DFT results

As measured, NbN (P63/mmc) has a = 2.968, c = 5.549 Å (δ', anti-NiAs type, 298 K). As measured, NbN (fcc, Fm-3m) has a density of 8.47 g/cm³. Calculations on δ′-NbN in P6₃/mmc, hexagonal with DFT (PBEsol) yield a unit-cell edge length a of 2.958 angstrom, a unit-cell edge length c of 5.504 angstrom, a volumetric mass density of 8.516 g/cm3, an avg. NN distance rNN of 2.193 angstrom, a shortest N–X distance (X in the first shell) of 2.193 angstrom and a longest N bond length in the first coordination shell of 2.193 angstrom.
With optB86b-vdW, we obtain for MoSiC2 in P3m1 (remark: doubtful: it includes the strain energy of another functional's geometry) a formation energy of 0.2 eV per atom.
With PBE+D3(BJ), we obtain for ordered WSe₁.₂₅Te₀.₇₅ in Cm, monoclinic (+1.6% isotropic strain within the (100) plane) a calculated lowest direct bandgap of 0.724 eV.
With DFT (PBE), we obtain for ordered ZnTe₀.₅Se₀.₅ in P4̄m2, tetragonal (-1% isotropic strain within the (100) plane) a unit-cell edge length c of 5.880 angstrom, a volumetric mass density of 5.362 g/cm3, an avg. NN distance rNN of 2.538 angstrom, a shortest Se–X distance (X in the first shell) of 2.504 angstrom, a longest Se bond length in the first coordination shell of 2.517 angstrom and a (100) out-of-plane strain of 0.736 %.